According to HSE06, a (010) slab of Sr2Al6O11 (strontium aluminum oxide) [Pnnm] (top layer SrO2, then Sr, from the bulk band edges) has an ionization potential of 5.49 eV.
According to r2SCAN with HSE06 band edges, a tellurium atom occupying an antimony lattice site (TeSb) in WSb2O6 [P-1] (site 2i at 0.13 0.57 0.67) has a transition level above valence band (+1/0) of 2.43 eV and a transition level below conduction band (+1/0) of 0.01 eV.
At the HSE06 level, a (011) slab of MnAgPO4 [P-1] (top layer 2 O, then 2 O and Ag2MnP2, from the bulk band edges) shows an electron affinity of 3.22 eV.
According to r2SCAN, a (101) slab of NaNdO2 (sodium neodymium oxide) [I4_1/amd] (top layer Na, then O) has an outer atoms move out from slab middle (Na) of -0.11 Å.
According to r2SCAN+rVV10, a (10-11) slab of CsEuS2 (cesium europium sulfide) [R-3m] (top layer a half-occupied layer of Cs, then S) has a work function of 3.89 eV.
At the HSE06 level, a (001) slab of Ti5Sr4Si4O22 [C2/m] (top layer 2 O, then Ti4O4, from the bulk band edges) shows an ionization potential of 9.29 eV.
Experimentally, the (100) surface of Ta (Im-3m) has a work function of 4.15 eV (bcc, (100) face, mean of published values). At the r2SCAN level, the (100) surface of Ta [Im-3m] (ending in Ta over Ta) shows a work function of 3.77 eV.
At the r2SCAN level, a (112) slab of Ce-Co-In compound CeCoIn5 [P4/mmm] (top layer 2 In, then CeCoIn) shows a moment within spheres of topmost atoms (Ce) of 1.09 μB and a moment within spheres of topmost atoms (Co) of 1.58 μB.
At the r2SCAN with HSE06 band edges level, Ca vacancy in Ca3Al2Si3O12 [Ia-3d] (remark: further charges may be stable) shows a zero phonon line (electron capture at charge -1) of 4.59 eV, a relaxation energy (electron capture at charge -1) of 1.33 eV, a mean phonon energy (electron capture at charge -1) of 77 meV, a lower bound on the Huang Rhys factor (electron capture at charge -1) of 17.2, a classical barrier to nonradiative capture (electron capture at charge -1) of 2.02 eV and an emission peak if radiative (electron capture at charge -1) of 3.27 eV.
According to r2SCAN with HSE06 band edges, Sc on La's site in orthorhombic LaScO3 [Pnma] has a transition level above valence band (+1/0) of 0.67 eV, a transition level below conduction band (+1/0) of 5.18 eV, a transition level above valence band (0/-1) of 5.29 eV and a transition level below conduction band (0/-1) of 0.56 eV.
According to r2SCAN+U, a (100) slab of Ni5O8 (nickel oxide) [C2/m] (top layer Ni, then 4 O, from the bulk band edges) has an ionization potential of 6.03 eV.
According to r2SCAN+rVV10, a (100) slab of Ag2HfTe3 (silver hafnium telluride) [C2/m] (top layer Ag, then Te) has an outer atoms move out from slab middle (Ag) of -0.32 Å.
At the r2SCAN+rVV10 level, a (010) slab of ZnCdTeSe [Cc] (top layer ZnSe, then CdTe) shows an outer atoms move out from slab middle (Zn) of -0.59 Å and an outer atoms move out from slab middle (Se) of 0.13 Å.
According to r2SCAN with HSE06 band edges, an aluminum atom occupying a magnesium lattice site (AlMg) in double perovskite WMgCa2O6 (in the growth that favours it most) (remark: further charges may be stable) has a formation energy with Fermi level in mid gap of -1.15 eV.
According to r2SCAN with HSE06 band edges, a boron atom occupying a germanium lattice site (BGe) in Ca7LiGe3H3 [Pnma] (site 4c at 0.39 0.25 0.42) has a transition level above valence band (0/-1) of 0.72 eV and a transition level below conduction band (0/-1) of 0.52 eV.
At the HSE06 level, a pair made of an indium atom occupying a hafnium lattice site and a fluorine interstitial (In_Hf–F_i) in monoclinic HfO2 [P2_1/c] (remark: In_Hf–F_i(0) can rearrange into a lower defect; the host may rearrange around In_Hf–F_i(0); In_Hf–F_i can rearrange into a lower defect) shows a metastable transition level above valence band (0/-1) of 1.93 eV and a metastable transition level below conduction band (0/-1) of 3.76 eV.
According to r2SCAN+rVV10, a (100) slab of BaGa2As2 (barium gallium arsenide) [P2_1/c] (top layer Ba, then As, from the bulk band edges) has an electron affinity of 1.33 eV.
At the HSE06 level, a pair made of an arsenic atom occupying a germanium lattice site and a germanium vacancy (AsGe–VGe) in argutite (GeO2) (remark: As_Ge–v_Ge can rearrange into a lower defect; v_Ge(-4) may not be converged; v_Ge can rearrange into a lower defect) shows a binding energy (positive if they attract) (Fermi level at the conduction band's bottom) of 1.62 eV.
At the r2SCAN level, a (001) slab of Li3Ta12O31 (lithium tantalum oxide) [Pm] (top layer O, then LiTaO2, TaO, O and O and, on the other side, top layer O, then O and Ta2O2) shows a mean surface energy of 1.00 J/m² and a mean tensile surface stress averaged over directions of 2.6 N/m.
According to r2SCAN with HSE06 band edges, interstitial O in AgZnPO4 [P21] (remark: further charges may be stable) has a zero phonon line (electron capture at charge -1) of 0.89 eV, a relaxation energy (electron capture at charge -1) of 1.34 eV, a mean phonon energy (electron capture at charge -1) of 51 meV and a classical barrier to nonradiative capture (electron capture at charge -1) of 0.04 eV.
According to r2SCAN with HSE06 band edges, an oxygen vacancy (VO) in KErO2 (potassium erbium oxide) [R-3m] (remark: further charges may be stable; 4f levels left out) has a transition level above valence band (+2/+1) of 2.56 eV, a transition level below conduction band (+2/+1) of 3.08 eV, a transition level above valence band (+1/0) of 4.20 eV and a transition level below conduction band (+1/0) of 1.44 eV.
According to r2SCAN+U, a disordered solid solution of NixCu1−xWO4 (x = 0.5) [P2/c] has a formation energy of -1.83 eV/atom.
At the r2SCAN with HSE06 band edges level, a silicon atom occupying a gallium lattice site (Si_Ga) in GaVO4 (gallium vanadium oxide) [Cmcm] (in the growth that favours it most) (remark: further charges may be stable) shows a formation energy with Fermi level in mid gap of 0.84 eV.
At the r2SCAN level, the dilute limit of Ni doping in antiperovskite CuMn3N (remark: it replaces Cu) shows a heat of solution at saturation of 0.21 eV, a change of volume of -2.2 Å³ per solute atom and a solute moment of 0.8 μB.
At the r2SCAN level, a (110) slab of Bi3RhO7 (bismuth rhodium oxide) [C222_1] (top layer 2 Bi, then 2 O) shows a tensile surface stress averaged over directions of 1.1 N/m.
According to r2SCAN, a (111) slab of L12 Al3Sc (top layer Al3Sc, then Al3Sc) has a work function of 4.37 eV.
According to HSE06, Si on Al's site in α-Al2O3 [R-3c] has a metastable transition level above valence band (+1/0) of 7.66 eV, a metastable transition level below conduction band (+1/0) of 0.45 eV, a metastable transition level above valence band (0/-1) of 6.43 eV and a metastable transition level below conduction band (0/-1) of 1.68 eV.
According to HSE06, a (110) slab of FeSi64 (iron silicide) [P-43m] (top layer 16 Si, then 16 Si and FeSi16, from the bulk band edges) has an ionization potential of 5.22 eV.
At the r2SCAN+rVV10 with HSE06 band edges level, a chlorine atom occupying an oxygen lattice site (ClO) in C17H17O5P [P2_1] (site 2a at 0.13 0.66 0.6, in equilibrium with the phases into which the crystal would decompose) (remark: further charges may be stable) shows a formation energy with Fermi level at valence band top (charge +1) of -1.15 eV.
At the HSE06 level, a fluorine atom occupying an oxygen lattice site (FO) in takedaite (Ca3B2O6) (remark: further charges may be stable) shows a transition level above valence band (+1/-1) of 4.57 eV and a transition level below conduction band (+1/-1) of 2.18 eV.
At the r2SCAN with HSE06 band edges level, Al vacancy in zinc-blende AlAs [F-43m] (in the growth that favours it most) (remark: further charges may be stable) shows a formation energy with Fermi level in mid gap of 2.96 eV.
At the r2SCAN+U level, Mn3WO6 (manganese tungsten oxide) [R-3] shows a nearest neighbours (W–O) of 1.92 Å and a nearest neighbours (Mn–O) of 2.08 Å.